the aqueous cleavage of the Si-Si bond of SiH(SiH3)(OH)-SiH3 (a cluster model of silicon) by water (helped by H3PO4), 3 further explicit waters, etchant at 1 mol/L, associative path; ωB97M-V/SMD//B3LYP-D4 (remark: this method missed its lab check); relative Gibbs energy of the pre-reactive complex (25 °C, separated reactants as zero): 15.6 kJ mol⁻¹; Gibbs free energy difference ΔG at 25 °C of transition state 1 (Si-O formation accompanied by H transfer) with respect to the sum of the isolated reactants: 94.5 kJ mol⁻¹; Gibbs free energy of the intermediate (adduct) relative to the separated reactants at 25 °C: 94.1 kJ mol⁻¹; ΔG(TS2) vs. separated reactants (Si–Si cleavage, 2 H transfers, 25 °C): 105.7 kJ mol⁻¹; Gibbs energy ΔG of the post-reactive complex relative to the reactants at infinite separation (25 °C): -70.1 kJ mol⁻¹
the aqueous cleavage of the Si-C bond of Si(NH2)3-CH2SiH3 (a cluster model of SiCN) by acid hydrolysis with H3O⁺, 3 further explicit waters, etchant at 1 mol/L, associative path; ωB97M-V/C-PCM//B3LYP-D4 (remark: this method missed its lab check); relative Gibbs energy of the pre-reactive complex (25 °C, separated reactants as zero): -31.8 kJ mol⁻¹; ΔG‡(TS1) relative to separated reactants (Si–O formation + 2 H transfers, 25 °C): 25.2 kJ mol⁻¹; free energy of intermediate 1 (adduct) at 25 °C with respect to the separated reactants: -87.1 kJ mol⁻¹; ΔG(isolated reactants → TS2) at 25 °C (Si-O formation and 2 H transfers in TS2): -4.8 kJ mol⁻¹; Gibbs energy ΔG of the 2nd intermediate (addition complex) relative to the infinitely separated reactants at 25 °C: -92.2 kJ mol⁻¹; Gibbs energy of the third transition state relative to the separated reactants (Si-C breaks and H transfer, 25 °C): 56.9 kJ/mol
aqueous cleavage of the Si-C bond of Si(OH)3-CH2SiH3 (a cluster model of SiC or SiCO) by water (helped by NH3), 3 further explicit waters, etchant at 1 mol/L, associative path; PBE0-D3(BJ)/SMD//B3LYP-D4 (remark: this method missed its lab check); relative Gibbs energy of the pre-reactive complex (25 °C, separated reactants as zero): 8.5 kJ mol⁻¹; Gibbs free energy difference ΔG at 25 °C of transition state 1 (Si-O formation accompanied by H transfer) with respect to the sum of the isolated reactants: 63.5 kJ mol⁻¹; Gibbs free energy of the intermediate (adduct) relative to the separated reactants at 25 °C: 59.8 kJ mol⁻¹; Gibbs free energy of TS2 (Si–C bond cleavage with H transfer) relative to the separated reactants at 25 °C: 131.9 kJ mol⁻¹; Gibbs energy ΔG of the post-reactive complex relative to the reactants at infinite separation (25 °C): -65.8 kJ mol⁻¹
the aqueous cleavage of the Ge-O bond of GeCl(OH)2-OGeH3 (a cluster model of GeO2) by HF, 3 further explicit waters, etchant at 1 mol/L, associative path; ωB97M-V/SMD//B3LYP-D4 (remark: this method missed its lab check); relative Gibbs energy of the pre-reactive complex (25 °C, separated reactants as zero): 21.0 kJ mol⁻¹; ΔG‡(TS1) relative to separated reactants (Ge–F formation + 2 H transfers, 25 °C): 32.4 kJ mol⁻¹; free energy of intermediate 1 (adduct) at 25 °C with respect to the separated reactants: 12.4 kJ mol⁻¹; Gibbs energy ΔG of transition state 2 (transfer of hydrogen) relative to the infinitely separated reactants at 25 °C: 13.7 kJ mol⁻¹; Gibbs energy ΔG of the 2nd intermediate (addition complex) relative to the infinitely separated reactants at 25 °C: 9.2 kJ mol⁻¹; ΔG(TS3, Ge–O cleavage) vs. separated reactants at 25 °C: 31.7 kJ mol⁻¹
aqueous Si(OSiH3)F2-OSiH3 + HF + H3O⁺ reaction (Si–O cleavage, SiO2 cluster model), 3 further explicit waters, etchant at 1 mol/L, its parts already together, associative path; r2SCAN-D4/SMD//B3LYP-D4 (remark: this method missed its lab check); relative Gibbs energy of the pre-reactive complex (25 °C, separated reactants as zero): 33.3 kJ mol⁻¹; Gibbs free energy difference ΔG at 25 °C of transition state 1 (Si-F formation accompanied by H transfer) with respect to the sum of the isolated reactants: 47.6 kJ mol⁻¹; free energy of intermediate 1 (adduct) at 25 °C with respect to the separated reactants: 40.6 kJ mol⁻¹; Gibbs energy ΔG of transition state 2 (transfer of hydrogen) relative to the infinitely separated reactants at 25 °C: 39.4 kJ mol⁻¹; Gibbs energy ΔG of the 2nd intermediate (addition complex) relative to the infinitely separated reactants at 25 °C: 42.0 kJ mol⁻¹; ΔG(TS3, Si–O cleavage) vs. separated reactants at 25 °C: 50.1 kJ mol⁻¹
Si–Si bond breaking by HF attack on SiF3-SiH3 in water (cluster model for Si), 3 further explicit waters, etchant at 1 mol/L, associative path; LC-ωPBE-D3(BJ)/SMD//B3LYP-D4 (remark: this method missed its lab check); relative Gibbs energy of the pre-reactive complex (25 °C, separated reactants as zero): 24.9 kJ mol⁻¹; ΔG‡(TS1) relative to separated reactants (Si–F formation + 2 H transfers, 25 °C): 31.4 kJ mol⁻¹; Gibbs free energy of the intermediate (adduct) relative to the separated reactants at 25 °C: 11.9 kJ mol⁻¹; Gibbs energy of the second transition state relative to the separated reactants (Si-O forms, Si-Si breaks and H transfer, 25 °C): 121.4 kJ/mol; Gibbs energy ΔG of the post-reactive complex relative to the reactants at infinite separation (25 °C): -93.3 kJ mol⁻¹
Ge–F bond cleavage in Ge(OH)3-F by H3PO4 in aqueous solution, 3 further explicit waters, etchant at 1 mol/L, associative path; PBE0-D3(BJ)/SMD//B3LYP-D4 (remark: this method missed its lab check); relative Gibbs energy of the pre-reactive complex (25 °C, separated reactants as zero): 8.6 kJ mol⁻¹; ΔG‡(TS1) relative to separated reactants (Ge–O formation + 2 H transfers, 25 °C): 27.4 kJ mol⁻¹; Gibbs free energy of the intermediate (adduct) relative to the separated reactants at 25 °C: -3.0 kJ mol⁻¹; Gibbs free energy of TS2 (Ge–F bond cleavage with H transfer) relative to the separated reactants at 25 °C: 31.7 kJ mol⁻¹; Gibbs energy ΔG of the post-reactive complex relative to the reactants at infinite separation (25 °C): 18.9 kJ mol⁻¹
the aqueous cleavage of the Si-C bond of Si(OH)F2-CH2SiH3 (a cluster model of SiC or SiCO) by water, 3 further explicit waters, in pure water, associative path; LC-ωPBE-D3(BJ)/SMD//B3LYP-D4 (remark: this method missed its lab check); relative Gibbs energy of the pre-reactive complex (25 °C, separated reactants as zero): 11.4 kJ mol⁻¹; Gibbs free energy of the intermediate (adduct) relative to the separated reactants at 25 °C: 35.7 kJ mol⁻¹; TS2 free energy relative to the reactants at infinite separation (Si-C breaking, transfer of 2 H, T = 25 °C): 159.3 kJ mol⁻¹; Gibbs energy ΔG of the post-reactive complex relative to the reactants at infinite separation (25 °C): -60.8 kJ mol⁻¹
aqueous cleavage of the Si-O bond of Si(CH3)3-OSi(OH)3 (a cluster model of a silylated oxide or low-k film) by H3PO4 with H3O⁺, 3 further explicit waters, etchant at 1 mol/L, its parts already together, direct path with no adduct; ωB97M-V/SMD//B3LYP-D4 (remark: this method missed its lab check); relative Gibbs energy of the pre-reactive complex (25 °C, separated reactants as zero): 18.8 kJ mol⁻¹; Gibbs energy of activation Δ‡G at 25 °C referenced to the separated reactants (Si–O bond making and breaking, 2 hydrogen transfers): 92.3 kJ mol⁻¹; Gibbs energy ΔG of the post-reactive complex relative to the reactants at infinite separation (25 °C): 9.2 kJ mol⁻¹
aqueous cleavage of the Si-Si bond of SiH2(OH)-SiH2PH2 (a cluster model of phosphorus-doped silicon) by F⁻, 3 further explicit waters, etchant at 1 mol/L, associative path; LC-ωPBE-D3(BJ)/SMD//B3LYP-D4 (remark: this method missed its lab check); relative Gibbs energy of the pre-reactive complex (25 °C, separated reactants as zero): 22.4 kJ mol⁻¹; ΔG of TS1 for Si-F bond formation at 25 °C with respect to the separate reactants: 55.0 kJ mol⁻¹; free energy of intermediate 1 (adduct) at 25 °C with respect to the separated reactants: 37.6 kJ mol⁻¹; ΔG(separated reactants → TS2) for Si–Si bond cleavage at 25 °C: 70.3 kJ mol⁻¹; ΔG(separated reactants → Int2) at 25 °C, with the bond cleaved and a new substituent on the central atom: 65.8 kJ mol⁻¹; TS3 free energy referenced to the free reactants (H transfer, 25 °C): 64.5 kJ mol⁻¹
aqueous-phase Si–O bond-breaking reaction between H3PO4 and Si(OH)3-OH, 3 further explicit waters, etchant at 1 mol/L, associative path; ωB97M-V/SMD//B3LYP-D4 (remark: this method missed its lab check); relative Gibbs energy of the pre-reactive complex (25 °C, separated reactants as zero): 14.0 kJ mol⁻¹; ΔG of TS1 for Si-O bond formation at 25 °C with respect to the separate reactants: 53.7 kJ mol⁻¹; free energy of intermediate 1 (adduct) at 25 °C with respect to the separated reactants: 51.5 kJ mol⁻¹; Gibbs energy ΔG of transition state 2 (transfer of hydrogen) relative to the infinitely separated reactants at 25 °C: 62.3 kJ mol⁻¹; Gibbs energy ΔG of the 2nd intermediate (addition complex) relative to the infinitely separated reactants at 25 °C: 41.9 kJ mol⁻¹; ΔG(TS3, Si–O cleavage) vs. separated reactants at 25 °C: 44.5 kJ mol⁻¹
rupture of the silicon–carbon bond of the low-k organosilicate model compound Si(OH)3-CH3 by the combined action of HF and H3O⁺ in an aqueous medium, 3 further explicit waters, etchant at 1 mol/L, its parts already together, associative path; DLPNO-CCSD(T)/CBS//B3LYP-D4 plus ωB97M-V/SMD solvation (remark: this method missed its lab check); relative Gibbs energy of the pre-reactive complex (25 °C, separated reactants as zero): 25.0 kJ mol⁻¹; ΔG‡(TS1) relative to separated reactants (Si–F formation + 3 H transfers, 25 °C): 73.1 kJ mol⁻¹; Gibbs free energy of the intermediate (adduct) relative to the separated reactants at 25 °C: 17.1 kJ mol⁻¹; TS2 free energy relative to the reactants at infinite separation (Si-C breaking, transfer of 2 H, T = 25 °C): 165.7 kJ mol⁻¹; Gibbs energy ΔG of the post-reactive complex relative to the reactants at infinite separation (25 °C): -94.6 kJ mol⁻¹